First-principles data

GGA-PBE gives a (11-20)-oriented surface of Mg2PBr [R3m, #160] (8.5 Å film) a surface energy of 0.3 J/m².
SevenNet-0 (machine-learned potential) predicts that the (11-20) surface of CuInO2 [R3m] (3.4 Å film) has a surface energy of 0.5 J/m².
GGA-PBE gives a (11-20)-oriented surface of TiNbC [P3m1, #156] (6.2 Å film) a surface energy of 2.8 J/m².
WC predicts that the (0001) surface of Cu3Sn [P63/mmc] (10.8 Å film) (remark: doubtful: it includes the strain energy of another functional's geometry) has a surface energy of 1.4 J/m².
r²SCAN predicts that a (1 0 0)-oriented surface of Ru2CoCuAl2 [Cmmm, #65] (6.2 Å film) (remark: doubtful: it includes the strain energy of another functional's geometry) has a surface energy of 2.3 J/m².
PET-OMAD-S (machine-learned potential) gives the (11-20) surface of Pb2SeTe [R-3m] (8.9 Å film) a surface energy of 0.3 J/m².
LDA gives the (10-10) surface of TiCrSb2 [P-3m1] (14.0 Å film) (remark: doubtful: it includes the strain energy of another functional's geometry) a surface energy of 1.4 J/m².
MACE-MPA-0 (machine-learned potential) predicts that a (1 0 0)-oriented surface of MgAs2O6 [P42/mnm, #136] (6.7 Å film) has a surface energy of 0.5 J/m².
rev-vdW-DF2 gives a (1 1 0)-oriented surface of LiPdGa2 [Fm-3m, #225] (8.8 Å film) (remark: doubtful: it includes the strain energy of another functional's geometry) a surface energy of 0.9 J/m².
optB86b-vdW gives a (11-20)-oriented surface of Cd2MgS3 [P3m1, #156] (4.1 Å film) (remark: doubtful: it includes the strain energy of another functional's geometry) a surface energy of 0.5 J/m².
PW91 predicts that the (100) surface of AlSb [I-4m2] (10.9 Å film) (remark: doubtful: it includes the strain energy of another functional's geometry) has a surface energy of 0.4 J/m².
GGA-PBE predicts that the (110) surface of NbP [I41md] (4.7 Å film) (remark: doubtful: it includes the strain energy of another functional's geometry) has a surface energy of 2.0 J/m².
PET-OMat-S (machine-learned potential) gives a (0 0 1)-oriented surface of CoFe [Imma, #74] (7.9 Å film) a surface energy of 2.3 J/m².
MACE-MPA-0 (machine-learned potential) predicts that a (1 1 0)-oriented surface of MnCoPdNi [Pmm2, #25] (6.3 Å film) has a surface energy of 1.5 J/m².
SevenNet-l3i5+D3(BJ) (machine-learned potential) gives a (11-20)-oriented surface of zinc zirconate [R3c, #161] (10.6 Å film) a surface energy of 1.5 J/m².
PET-MAD-S 1.6 (machine-learned potential) predicts that a (1 1 0)-oriented surface of W2MoSi6 [Fmmm, #69] (7.8 Å film) has a surface energy of 2.5 J/m².
MACE-MPA-0 (machine-learned potential) gives a (1 1 0)-oriented surface of MnFeNi [I4mm, #107] (6.9 Å film) a surface energy of 2.3 J/m².
MACE-MPA-0+D3(BJ) (machine-learned potential) predicts that a (0 1 0)-oriented surface of ordered Cd0.25Mg0.75O [Cm, #8] (6.7 Å film) has a surface energy of 1.4 J/m².
PBE+D3+U gives a (0 1 0)-oriented surface of ordered Mg0.25Cd0.25Zn0.5O [Cm, #8] (8.4 Å film) (remark: doubtful: it includes the strain energy of another functional's geometry) a surface energy of 1.1 J/m².
PET-MAD-S 1.6 (machine-learned potential) predicts that a (3 1 1)-oriented surface of strontiofluorite (strontium fluoride) (5.3 Å film) has a surface energy of 1.1 J/m². In the lab, SrF2 (fluorite, Fm-3m) shows a surface energy of 0.42 J/m² (controlled cleavage).
GGA-PBE predicts that a (1 0 0)-oriented surface of LiAgF2 [Pmn21, #31] (6.3 Å film) has a surface energy of 0.3 J/m².
SevenNet-0 (machine-learned potential) gives a (11-20)-oriented surface of In3AsSb2 [P-3m1, #164] (6.2 Å film) a surface energy of 0.4 J/m².
PET-OMat-S (machine-learned potential) gives a (0 1 0)-oriented surface of SnGe2Se3 [Cm, #8] (8.0 Å film) a surface energy of 0.2 J/m².
r²SCAN gives a (0001)-oriented surface of chromium disilicide [P6422, #181] (6.4 Å film) (remark: doubtful: it includes the strain energy of another functional's geometry) a surface energy of 2.0 J/m².
Stillinger-Weber (force field) predicts that the (110) surface of zinc-blende ZnS [F-43m] (15.2 Å film) has a surface energy of 1.2 J/m².
PET-OMat-S (machine-learned potential) gives a (1 0 0)-oriented surface of θ-alumina [C2/m, #12] (11.6 Å film) a surface energy of 0.6 J/m². In experiments on Al2O3 (phase not stated), the mean surface energy is 0.905 J/m² (face).
MEAM (force field) gives a (0001)-oriented surface of hcp cobalt (17.8 Å film) a surface energy of 2.1 J/m². In the lab, Co (β (HCP), P63/mmc) shows a mean surface energy of 2.1 J/m².
GGA-PBE gives the (010) surface of Pb5S3Se2 [Immm] (6.1 Å film) a surface energy of 0.1 J/m².
vdW-DF predicts that a (11-20)-oriented surface of AlZr [P-6m2, #187] (7.7 Å film) (remark: doubtful: it includes the strain energy of another functional's geometry) has a surface energy of 1.3 J/m².
GGA-PBEsol gives a (1 1 0)-oriented surface of face-centered cubic hafnium (18.7 Å film) a surface energy of 1.9 J/m².
PET-OMAD-S (machine-learned potential) predicts that a (11-20)-oriented surface of hexagonal tungsten mononitride [P-6m2, #187] (14.2 Å film) has a surface energy of 1.9 J/m².
PET-OMat-S (machine-learned potential) gives the (001) surface of ZnBi [Pbca] (12.7 Å film) a surface energy of 0.1 J/m².